DFT results

Compound	Case	Theory	Remark	Result
W(110) with 14.2 nm⁻² of O added to the clean surface	one impact of a neutral 15 eV Ar atom, incident normally, aim point 0.1 Å from the uppermost atom, O, path passing O 1.2 Å above the top at 0.11 Å and W at the top at 1.60 Å, slab at 0 K, depth is distance below the host's highest atom, negative above it	r2SCAN molecular dynamics	one trajectory, not a mean	slab kinetic energy at 1.3 fs 0.00 eV; slab kinetic energy at 8.9 fs 0.00 eV; slab kinetic energy at 16.6 fs 0.07 eV; slab kinetic energy at 26.3 fs 2.30 eV; slab kinetic energy at 28.1 fs 3.10 eV; slab kinetic energy at 67.9 fs 8.94 eV
Si(111)–CH3	one impact of a neutral 50 eV Ar atom, along the normal, aimed 0.1 Å from the highest Si atom, closest distance of the line 0.96 Å to H 2.3 Å above the top and 0.99 Å to H 2.3 Å above the top, with the slab at 0 K, depths taken from the host's highest atom, positive beneath, negative above	r2SCAN molecular dynamics	one trajectory, not a mean	slab kinetic energy at 0.8 fs 0.00 eV; slab kinetic energy at 5 fs 0.00 eV; slab kinetic energy at 9.2 fs 0.10 eV; slab kinetic energy at 13.7 fs 3.19 eV; slab kinetic energy at 14.7 fs 4.99 eV; slab kinetic energy at 19.7 fs 12.03 eV